* amorphous SiO2 with 4.1 OH per nm², Cl atom (in Cl3Si2; bonded to Si; one of 3 alike) of the adsorbed product of the step O-H* + (O)2Si(SiCl3)Cl* → (O)3Si(SiCl3)* + HCl (earlier: Si2Cl6 binds at O-H and loses Cl as HCl, then the grafted group loses Cl as HCl to another O-H; SiCl3 = trichlorosilyl), coverage 0.69 per nm²: r2SCAN on r2SCAN+rVV10 geometries (remark: one small patch, and a learned potential made the glass; the surface is metastable, as it has a lower form; the product may have lower forms) ground-state QTAIM charge of Cl -0.73 e, Bader atomic charge q(Cl) in the core-hole final state, hole charge counted 0.03 e, core-hole-induced increase in the adsorbate's Bader electron count (overestimates CT) 0.10
* Ru(0001), with a full layer of H in fcc hollows, O atom (in HO2; bonded to O, and to 2 Ru of the surface) of reacted O2 (turned into HO2 (with H from the slab, on Ru)), coverage 0.99 per nm²: r2SCAN ΔSCF on r2SCAN+rVV10 geometries (remark: other products may be lower) O 1s binding energy (referenced to the Fermi level, calibrated to one measured line) 531.35 eV
* gaseous tris(acetylacetonato)rhodium (Rh(acac)3), Rh atom (bonded to 6 O), isolated molecule: r2SCAN ΔSCF on r2SCAN+rVV10 geometries (remark: its lab check passed, but lacked some of these elements; its calibration, in a metal, may not carry over; less sure for a transition metal in a compound) Rh 3d5/2 core ionization energy (vacuum-level reference, calibrated using one measured peak) 315.07 eV
* unsupported 16-cation-layer (011) slab cleaved from ferroelectric o-HfO<sub>2</sub> (Pca21), polar axis c, bare, faces named by its polarization as cut: r2SCAN+rVV10 (remark: not checked against measurements; the film left that phase as it relaxed, and what it became depends on the search; the phase may yet survive in DFT; a lower form may have been missed) cation Bader charge averaged over cation layer 13 (layer 1 at the positive polar face) 2.65 e, cation Bader charge averaged over cation layer 14 (layer 1 at the positive polar face) 2.64 e, cation Bader charge averaged over cation layer 15 (layer 1 at the positive polar face) 2.63 e, cation Bader charge averaged over cation layer 16 (layer 1 at the positive polar face) 2.61 e
* V_O defect in amorphous Ga-Zn oxide, Ga/Zn = 5/1, 174-atom sample no. 8: HSE06 (relaxed in HSE06) + transition-state theory with r2SCAN prefactors (remark: a learned potential made the glass; not checked against measurements) log10 D (cm²/s) at 100 °C, q = +2 -26.6, log10 D (cm²/s) at 200 °C, q = +2 -21.3, log10 D (cm²/s) at 300 °C, q = +2 -17.8, log10 D (cm²/s) at 400 °C, q = +2 -15.3
* addition reaction CrO<sub>2</sub>Cl<sub>2</sub> + HCl → CrO(OH)Cl<sub>3</sub> in the gas phase: ωB97X-D3(BJ) q(Cr) (Hirshfeld, product) 0.66 e
* a single Mo adatom on Rh(110): DFT-PBEsol (remark: the adatom is metastable, as it's lower once it enters or rearranges the surface) minimum adatom–Rh distance in the ground-state adsorption geometry 2.43 Å, adsorption height at the most stable site, measured from the clean surface's topmost atom 1.14 Å, net atomic charge from Bader analysis at the most stable site 0.70 e, adatom local spin magnetic moment, magnitude, by Hirshfeld analysis at the energetically most favourable site 0.00 μB
* β-Si3N4(0001) with 6.0 OH and 6.0 NH per nm², reaction N-H* + butanal → N-(butanal·H)*, 1.50 nm² cell: HSE06-D3(BJ)//r2SCAN+rVV10 (remark: not checked against measurements; the slab has a lower form) adsorbed-product state energy with respect to the isolated reactants (with annealing of the surface) 0.76 eV